First-principles data

According to mBEEF, HfTaSb2 (hafnium tantalum antimonide) (P21) has an average volume per atom of 20.1 Å³ per atom.

At the HSE06 level, a gold-on-magnesium substitution in MgLaNO (Pmc21) (sublattice concentration 1/8) shows a calculated widest gap in the density of states around E_F of 1.672 eV, a calculated ε(lowest unoccupied) − ε(highest occupied) of 0.000 eV, a cell spin magnetic moment of 1 Bohr magnetons and a maximum site-projected spin moment of 0.150 Bohr magnetons.

According to r²SCAN, the (0001) face of Zr6Ti12O (zirconium titanium oxide) (R-3m) (d_slab = 9.6 Å) has a vacuum work function of 4.39 eV.

At the HSE06 level, an yttrium-on-barium substitution (site 2 of 2) in Ba3Hf2BiO9 (barium hafnium bismuth oxide) (P-3) (sublattice concentration 1/9) (remark: doubtful: the average over energy may be far from the value at the Fermi level itself, and can even change the other way) shows a density of states within about 0.4 eV of the Fermi energy of 0.173 states/eV per atom.

According to MACE-MPA-0 (machine-learned potential), the (110) surface of FeZn2 (I4/mmm) (9.1 Å film) has a surface energy per unit area of 1.21 J/m².

At the HSE06 level, HfNbTi2C4 (hafnium niobium titanium carbide) (P-1) shows a density of states within about 0.4 eV of the Fermi energy of 0.175 states/eV per atom.

At the PBEsol+DMFT level, Ni3ZnN (Pm-3m) shows a maximum long-time d-shell magnetic moment in the paramagnetic phase of 0.098 Bohr magnetons and a maximum instantaneous local moment of a d shell of 1.016 Bohr magnetons.

According to r2SCAN+SOC, neutral antisite gallium on the calcium sublattice in Ca-Zn-Ga compound Ca2ZnGa7 (P-4m2) (periodic cell with 30 atoms) has a density of states within about 0.4 eV of the Fermi energy of 0.244 states/eV per atom.

At the MACE-MPA-0 (machine-learned potential) level, the (110) face of Mn-Fe compound MnFe3 (P4/mmm) (d_slab = 5.9 Å) shows a surface energy per unit area of 2.44 J/m².

At the r2SCAN+SOC level, neutral antisite tantalum on the niobium sublattice (next to 3 Nb and 5 Ta) in Ta-Nb compound Ta3Nb8 (C2/m) (supercell size: 33 atoms, chemical potential limit: Ta-rich) (remark: doubtful: it includes the strain energy of another functional's geometry) shows an E_f of 0.00 eV.

According to PBEsol, a selenium-on-sulfur substitution (site 1 of 2) in Zn7S2Te5 (R3m) (12.5% Se substitution) has a calculated widest gap in the density of states around E_F of 0.368 eV and a calculated ε(lowest unoccupied) − ε(highest occupied) of 0.368 eV.

According to MACE-MPA-0 (machine-learned potential), the (001) face of Ba-In-Ir-Sn compound BaIn2Ir4Sn4 (I-42m) (d_slab = 9.6 Å) has a surface energy per unit area of 0.84 J/m².